Simulation summary

monoclinic ordered Sr0.5Ca0.5S2 (P2/c) was studied in LDA, where its formation energy equals -1.53 eV per atom.
Within r²SCAN, tetragonal MgMn4Se2Te3 (I-4m2) is found to have a formation energy of -0.80 eV per atom.
Within r²SCAN, tetragonal MgHfN2 (I-42d) is found to have a formation energy of -1.49 eV per atom.
triclinic Sn2TaSb3O12 (P1) was studied in vdW-DF-cx (remark: doubtful: it includes the strain energy of another functional's geometry), where its formation energy equals -1.69 eV per atom.
orthorhombic ordered Cd0.75Zn0.25Te (Pmm2) was studied in PET-MAD-S 1.6 (machine-learned potential), where its formation energy equals -0.58 eV per atom.
K2CdTiO4 (I-4) was studied in LDA, where its formation energy equals -2.33 eV per atom.
Within r²SCAN, Ta3Nb3CN2 (P3m1) is found to have a formation energy of -0.85 eV per atom.
cubic SnHfF6 (Fm-3m) was studied in HSE, where its formation energy equals -3.36 eV per atom.
Within PET-OMAD-S (machine-learned potential), tetragonal ordered Sn0.125Ge0.25Si0.625 (I-42m) is found to have a formation energy of 0.05 eV per atom.
Within HSE, orthorhombic TaTiGe (Fmmm) is found to have a formation energy of -0.55 eV per atom.
Within GGA-PBEsol, rhombohedral nickel stannate (R-3) is found to have a formation energy of -1.23 eV per atom.
Within PET-OMat-S (machine-learned potential), monoclinic Al5N2PAs2 (Cm) is found to have a formation energy of -0.64 eV per atom.
Within SCAN+rVV10, rhombohedral Hg4ZnSSe4 (R3m) (remark: doubtful: it includes the strain energy of another functional's geometry) is found to have a formation energy of -0.27 eV per atom.
Within PET-OMAD-S (machine-learned potential), rhombohedral ordered Sn0.6Si0.1Ge0.3 (R3m) is found to have a formation energy of 0.06 eV per atom.
hexagonal SrAgBi (P-6m2) was studied in PET-OMat-S (machine-learned potential), where its formation energy equals -0.54 eV per atom.
Within GGA-PBEsol, GaNbO4 (P2/c) is found to have a formation energy of -2.39 eV per atom.
rhombohedral Cs2K2ZnP2 (R-3m) was studied in LDA, where its formation energy equals -0.44 eV per atom.
tetragonal Au5SiP (P4/mmm) was studied in LDA, where its formation energy equals 0.19 eV per atom.
Within PET-OMat-S (machine-learned potential), trigonal Al4AsN3 (P3m1) is found to have a formation energy of -0.94 eV per atom.
Within r²SCAN, monoclinic Rb4HClBr2 (P2/m) is found to have a formation energy of -1.65 eV per atom.
Within WC, orthorhombic magnesium gallate (Cmcm) (remark: doubtful: it includes the strain energy of another functional's geometry) is found to have a formation energy of -2.17 eV per atom.
Within LDA, SnC2O4 (C2/c) is found to have a formation energy of -1.31 eV per atom.
Within SOGGA, SrCa3Au2Sb2 (P-4m2) is found to have a formation energy of -0.85 eV per atom.
Within MACE-MPA-0 (machine-learned potential), Ga7P2As4Sb (R3m) is found to have a formation energy of -0.32 eV per atom.
Within r²SCAN, MgTiAu4 (Cmmm) is found to have a formation energy of -0.52 eV per atom.
Within OFR2, orthorhombic AgAuCuVTe4 (P222) is found to have a formation energy of -0.20 eV per atom.
monoclinic Lu2ScSn3O6 (C2/m) was studied in SevenNet-l3i5 (machine-learned potential), where its formation energy equals -2.51 eV per atom.
Within SOGGA, tetragonal BeAg2SnSe4 (I-4) is found to have a formation energy of -0.31 eV per atom.
orthorhombic ScNi5 (Cmmm) was studied in HSE (remark: doubtful), where its formation energy equals -0.28 eV per atom.
tetragonal Rb2KWS4 (I-42m) was studied in r2SCAN+SOC, where its formation energy equals -1.14 eV per atom.
trigonal InAl2SbAs2 (P3m1) was studied in TM, where its formation energy equals -0.18 eV per atom.
Pb2HgO2Cl2 (C2/m) was studied in RPA@r2SCAN, where its formation energy equals -1.14 eV per atom.